First-principles data

Al3Hf2Ir in P63/mmc, substitutional Pd on the Ir site, 1 in 6 by HSE (remark: doubtful: it includes the strain energy of another functional's geometry) → substitution energy 0.63 eV
Pd3RhTe6 in R3, substitutional In on the Pd site (site 2 of 3), 1 in 12 by r²SCAN (remark: doubtful: it includes the strain energy of another functional's geometry) → substitution energy 0.07 eV
C2TeY4 in P21/m, substitutional I on the Te site, 1 in 4 by LDA (remark: doubtful: it includes the strain energy of another functional's geometry) → substitution energy 0.69 eV
Br2Po2Th in C2/m, substitutional Se on the Br site, 1 in 12 by r²SCAN → substitution energy 1.23 eV
Ba3ScRu2O9 in P-3m1, K substituting for Ba (site 1 of 2), 1 in 6 by PET-OMat-S (machine-learned potential) → substitution energy 2.91 eV
O4Sn2Ti in P42/mbc, substitutional Si on the Ti site, 1 in 4 by BLYP (remark: doubtful: it includes the strain energy of another functional's geometry) → substitution energy 2.72 eV
As7GaIn6 in I-4m2, substitutional Hg on the In site (site 1 of 3), 1 in 12 by HSE → substitution energy 1.55 eV
B4Y in P4/mbm, substitutional Mo on the Y site, 1 in 8 by BEEF-vdW (remark: doubtful: it includes the strain energy of another functional's geometry) → substitution energy 4.76 eV
V5Se4 in I4/m, Au substituting for V (12-fold site), 1 in 15 by PET-OMat-S (machine-learned potential) → substitution energy 1.80 eV
Rh3V in Pm-3m, substitutional Mo on the vanadium site, 1 in 8 by N12 (remark: doubtful: it includes the strain energy of another functional's geometry) → substitution energy 0.56 eV
Zr2MoB6 in P6/mmm, Sc substituting for Zr, 1 in 12 by HSE (remark: doubtful: it includes the strain energy of another functional's geometry) → substitution energy -0.14 eV
Hg3Zn3SeTe5 in Pm, Cu substituting for Hg (site 3 of 3), 1 in 6 by SevenNet-0+D3(BJ) (machine-learned potential) → substitution energy 0.21 eV
Cd2Te7Zn5 in P1, substitutional Hg on the Zn site (site 2 of 5), 1 in 10 by LDA (remark: doubtful: it includes the strain energy of another functional's geometry) → substitution energy 0.61 eV
tetragonal GeO2, substitutional Br on the O site, 1 in 16 by r2SCAN+rVV10 → substitution energy 7.46 eV
TaGe2 in P3212, Co substituting for Ge, 1 in 18 by HSE → substitution energy 0.17 eV
Br5Cs3Fe in I4/mcm, substitutional Cl on the Br site (next to 1 Fe), 1 in 20 by r²SCAN → substitution energy -0.35 eV
Ca9O2Sn3 in P-3m1, substitutional Sr on the Ca site (14-fold site), 1 in 18 by SevenNet-0 (machine-learned potential) → substitution energy 0.25 eV
Sc4SeS3 in Cmmm, P substituting for S (site 1 of 2), 1 in 12 by r2SCAN+SOC (remark: doubtful: it includes the strain energy of another functional's geometry) → substitution energy 0.45 eV
ilmenite-type ZnTiO3 in R-3, Se substituting for Ti, 1 in 8 by GGA-PBEsol → substitution energy 7.91 eV
α-Sn, substitutional Ni, 1 in 32 by HSE (remark: doubtful) → substitution energy 1.84 eV
LaIr2SnGe in Cmme, Pt substituting for Ir (5-fold site), 1 in 12 by r2SCAN+rVV10 → substitution energy -0.78 eV
Ga4GeSb2Te in I-42m, Sn substituting for Sb, 1 in 10 by r²SCAN (remark: doubtful) → substitution energy 0.83 eV
BaLa2Te4 in Cmcm, substitutional Bi on the Te site (next to 2 Ba and 2 La), 1 in 16 by HSE → substitution energy 2.55 eV
La3Pd5Si in C2/m, substitutional Ag on the Pd site (12-fold site), 1 in 20 by rVV10 (remark: doubtful: it includes the strain energy of another functional's geometry) → substitution energy 0.97 eV
MnSn2 in I4/mcm, substitutional Ta on the Sn site, 1 in 16 by HSE (remark: doubtful) → substitution energy 0.95 eV
ordered Ga0.5Al0.5P0.75Sb0.25 in Pm, substitutional Hg on the Ga site (next to 3 P and 1 Sb), 1 in 8 by PET-OMat-S (machine-learned potential) → substitution energy 1.30 eV
majindeite (Mg2Mo3O8), substitutional Te on the Mg site (4-fold site), 1 in 4 by r2SCAN+rVV10 (remark: doubtful: it includes the strain energy of another functional's geometry) → substitution energy 8.37 eV
ordered In0.375Ga0.625P0.25Sb0.75 in Pmm2, substitutional Se on the P site (next to 2 Ga and 2 In), 1 in 4 by HSE (remark: doubtful: it includes the strain energy of another functional's geometry) → substitution energy -0.06 eV
AlFr2Sb2 in C2/c, substitutional Pb on the Al site, 1 in 6 by HSE → substitution energy 0.27 eV
CoFeScSi2 in I-4m2, substitutional Os on the Fe site, 1 in 5 by r2SCAN+rVV10 → substitution energy -0.37 eV
CuAl2-type AgIn2, substitutional Sr on the In site, 1 in 16 by GGA-PBEsol → substitution energy -1.09 eV
Cu2HgSnTe4 in I-42m, In substituting for Cu, 1 in 8 by r²SCAN → substitution energy 0.45 eV